Simulation summary

r2SCAN+U predicts that strontium scandium chromium oxide (Sr3ScCrO6) (R-3c) has an average on-site force constant of Sr of 131 N/m, an average on-site force constant of Sc of 274 N/m, an average on-site force constant of Cr of 385 N/m and an average on-site force constant of O of 161 N/m. r²SCAN gives rubidium tantalum oxide (Rb3TaO4) (Pnma) an average on-site force constant of Rb of 39 N/m, an average on-site force constant of Ta of 831 N/m and an average on-site force constant of O of 204 N/m. r²SCAN gives zirconium palladium bismuth antimonide (Zr3Pd4Bi2Sb2) (I-42m) an average on-site force constant of Zr of 158 N/m, an average on-site force constant of Pd of 137 N/m, an average on-site force constant of Bi of 150 N/m and an average on-site force constant of Sb of 131 N/m. r2SCAN+U predicts that AgFe(CO3)2 (R-3) has an average on-site force constant of Ag of 55 N/m, an average on-site force constant of Fe of 233 N/m, an average on-site force constant of C of 852 N/m and an average on-site force constant of O of 389 N/m. r²SCAN predicts that LaGa3(BO3)4 (R32) has an average on-site force constant of La of 218 N/m, an average on-site force constant of Ga of 270 N/m, an average on-site force constant of B of 617 N/m and an average on-site force constant of O of 347 N/m. r2SCAN+rVV10 predicts that LuOI (P4/nmm) has an average on-site force constant of Lu of 211 N/m, an average on-site force constant of O of 206 N/m and an average on-site force constant of I of 56 N/m. r²SCAN predicts that bismuth indium molybdenum oxide (Bi3InMo2O12) (C2/c) has an average on-site force constant of Bi of 184 N/m, an average on-site force constant of In of 234 N/m, an average on-site force constant of Mo of 890 N/m and an average on-site force constant of O of 208 N/m. r²SCAN predicts that Heusler ScAu2Al has an average on-site force constant of Sc of 127 N/m, an average on-site force constant of Au of 50 N/m and an average on-site force constant of Al of 65 N/m. r²SCAN predicts that lanthanum(III) tungstate (C2/c) has an average on-site force constant of La of 175 N/m, an average on-site force constant of W of 943 N/m and an average on-site force constant of O of 261 N/m. r²SCAN gives strontium mercury oxide (SrHgO2) (R-3m) an average on-site force constant of Sr of 119 N/m, an average on-site force constant of Hg of 255 N/m and an average on-site force constant of O of 168 N/m. r²SCAN predicts that Na4Mg(SCN)6 (P-31c) has an average on-site force constant of Na of 26 N/m, an average on-site force constant of Mg of 148 N/m, an average on-site force constant of C of 772 N/m, an average on-site force constant of N of 624 N/m and an average on-site force constant of S of 218 N/m. r²SCAN predicts that orthorhombic potassium cadmium fluoride (Pnma) has an average on-site force constant of K of 39 N/m, an average on-site force constant of Cd of 185 N/m and an average on-site force constant of F of 75 N/m. r²SCAN gives intermetallic PrZn2Al2 (I4/mmm) an average on-site force constant of Pr of 104 N/m, an average on-site force constant of Zn of 102 N/m and an average on-site force constant of Al of 96 N/m. r2SCAN+rVV10 gives Sr2SnSbAs (P2_1/m) an average on-site force constant of Sr of 64 N/m, an average on-site force constant of Sn of 103 N/m, an average on-site force constant of Sb of 81 N/m and an average on-site force constant of As of 99 N/m. r2SCAN+rVV10 gives cesium palladium iodide (Cs2PdI6) (Fm-3m) an average on-site force constant of Cs of 23 N/m, an average on-site force constant of Pd of 190 N/m and an average on-site force constant of I of 50 N/m. r²SCAN predicts that calcium magnesium fluoride (CaMgF4) (C2/c) has an average on-site force constant of Ca of 154 N/m, an average on-site force constant of Mg of 187 N/m and an average on-site force constant of F of 109 N/m. r²SCAN gives silver manganese indium sulfide (AgMnIn4S8) (R3m) an average on-site force constant of Ag of 61 N/m, an average on-site force constant of Mn of 106 N/m, an average on-site force constant of In of 122 N/m and an average on-site force constant of S of 114 N/m. r²SCAN gives L21 Ru2ZrSn an average on-site force constant of Ru of 195 N/m, an average on-site force constant of Zr of 211 N/m and an average on-site force constant of Sn of 191 N/m. r2SCAN+rVV10 predicts that diborane (P2_1/c) has an average on-site force constant of B of 502 N/m and an average on-site force constant of H of 156 N/m. r²SCAN gives ruthenium boride (Ru2B3) (P6_3/mmc) an average on-site force constant of Ru of 421 N/m and an average on-site force constant of B of 232 N/m. r2SCAN+rVV10 gives WMoTe2S2 (P-6m2) an average on-site force constant of W of 349 N/m, an average on-site force constant of Mo of 295 N/m, an average on-site force constant of Te of 182 N/m and an average on-site force constant of S of 194 N/m. r²SCAN predicts that silver sulfate (I-42m) has an average on-site force constant of Ag of 59 N/m, an average on-site force constant of S of 1117 N/m and an average on-site force constant of O of 329 N/m. r²SCAN gives Gd(OH)2Cl (P21/m) an average on-site force constant of Gd of 203 N/m, an average on-site force constant of O of 376 N/m, an average on-site force constant of H of 279 N/m and an average on-site force constant of Cl of 58 N/m. r²SCAN gives lanthanum platinum oxide (La2Pt2O7) (Fd-3m) an average on-site force constant of La of 217 N/m, an average on-site force constant of Pt of 550 N/m and an average on-site force constant of O of 198 N/m.